Simulation summary

When a (010)-oriented double perovskite LiSm<sub>2</sub>OsO<sub>6</sub> surface (terminated by O over O, from the bulk band edges) is calculated with DFT (r2SCAN) (remark: 4f levels left out), the electron affinity χ is 4.19 eV.
We ran DFT (r2SCAN) on a (100)-oriented InGa<sub>2</sub>N<sub>3</sub> surface (Cmc2<sub>1</sub>, orthorhombic) (terminated by N over Ga, from the bulk band edges) and found that its electron affinity χ is 4.84 eV.
We ran hybrid DFT (HSE06) on a (001)-oriented MgGe<sub>2</sub>O<sub>5</sub> surface (P-1, triclinic) (terminated by a half layer of Ge over O, from the bulk band edges) and found that its electron affinity χ is 3.74 eV.
We ran hybrid DFT (HSE06) on a (111)-oriented K<sub>2</sub>PtBr<sub>4</sub> surface (P4/mmm, tetragonal) (terminated by Br over K<sub>2</sub>PtBr<sub>2</sub>, from the bulk band edges) and found that its electron affinity χ is 3.77 eV.
When the (010) surface of 2-MnP4 (P-1) (ending in P over P and Mn, from the bulk band edges) is calculated with DFT (r2SCAN), the electron affinity χ is 4.69 eV.
We ran DFT (r2SCAN) on a (010)-oriented Ba(PF<sub>6</sub>)F surface (P-1, triclinic) (terminated by F over F and Ba, from the bulk band edges) and found that its electron affinity χ is 0.85 eV.
We ran r2SCAN+U on a (10-1)-oriented KMnF<sub>4</sub>·H<sub>2</sub>O surface (C2/c, monoclinic) (terminated by H over HO, from the bulk band edges) and found that its electron affinity χ is 4.48 eV.
When a (101)-oriented SrAgSeF surface (P4/nmm, tetragonal) (terminated by Sr over AgF, from the bulk band edges) is calculated with DFT (r2SCAN), the electron affinity χ is 1.89 eV.
When the (010) surface of CrP3O9 (P21/c) (ending in O over PO, from the bulk band edges) is calculated with hybrid DFT (HSE06), the electron affinity χ is 4.20 eV.
When a (110)-oriented spinel MgRh<sub>2</sub>O<sub>4</sub> surface (Fd-3m, cubic) (terminated by a half layer of O over a half layer of Rh, a half layer of O and MgRhO<sub>2</sub>, from the bulk band edges) is calculated with DFT (r2SCAN), the electron affinity χ is 4.10 eV.
When a (010)-oriented Ag<sub>2</sub>ZnSiO<sub>4</sub> surface (Pc, monoclinic) (terminated by O over AgZnO, from the bulk band edges) is calculated with hybrid DFT (HSE06), the electron affinity χ is 4.65 eV.
We ran DFT (r2SCAN) on a (001)-oriented Cs<sub>4</sub>B<sub>9</sub>S<sub>9</sub> surface (P-1, triclinic) (terminated by Cs over S and Cs, from the bulk band edges) and found that its electron affinity χ is 1.17 eV.